compound & symmetry & system & theory & remark & result \\
\hline
wurtzite AlN co-doped with In (16.7% of cation sites) and Gd (16.7% of cation sites) & - & stress-free, one quasi-random Al32In8Gd8N48 cell, uniform polarization reversal through the layered hexagonal structure & GGA-PBEsol & not checked against measurements & polarization reversal barrier 243.5 meV per formula unit; E_reversed − E_initial (dopants fixed in place) -0.2 meV per formula unit; spontaneous polarisation along c, taken as half the switched charge 117.0 μC/cm2 \\
HfO2 (hafnium oxide) & - & O recoil, monoclinic baddeleyite structure, axes a < b < c, β = 99°, bonded to 3 Hf, 192-atom cell at 0 K, kicked about 3° off [001], 69° from pointing at a bonded neighbour, on a line that passes 1.0 Å from the O atom 2.6 Å ahead, one trajectory after a recoil of 24.8 eV & r2SCAN molecular dynamics & may be off, as a trajectory didn't conserve energy well & potential energy relative to the perfect crystal at 2.6 fs 0.95 eV; potential energy relative to the perfect crystal at 3.91 fs 1.92 eV; potential energy relative to the perfect crystal at 5.9 fs 3.85 eV; potential energy relative to the perfect crystal at 8.67 fs 6.87 eV; potential energy relative to the perfect crystal at 12.44 fs 9.24 eV; potential energy relative to the perfect crystal at 18.43 fs 15.47 eV \\
ordered Hf0.5Zr0.5O2 & Pc, #7 & Al–Ga complex (Al_Zr–Ga_Hf), polar orthorhombic phase, Hf and Zr in alternate (001) planes, charge -1, spin 1/2, about C1 symmetry, nucleus: Zr with 7 O at 2.01 to 2.42 Å, 2.42 Å from the atom with the most spin & HSE & this charge is never the stable one; the isotropic part is numerically unsure by about 3 MHz; the isotropic part lacks core polarization & ⁹¹Zr isotropic hyperfine coupling constant 6.85 MHz \\
interstitial H near the interface of amorphous ZrO2 on amorphous Al2O3 & - & 1.4 Å into the amorphous Al2O3 from interface 2, bonded to 1 O at charge +1, bonded to 1 Zr at charge -1 & HSE & one site in one model; a metastable level; includes a wider rearrangement of the stack; the H stays a proton, with its electrons on the stack's own atoms; its depth differs with its charge; this method missed its lab check; includes rebonding & vertical CTL (0 → +1) referenced to the VBM of a-ZrO2 3.38 eV; structural relaxation energy after vertical charging, q = 0 to q = +1 1.46 eV; mass-weighted atomic displacement on charge capture or emission, ΔQ (+1/0) 13.7 amu^½ Å \\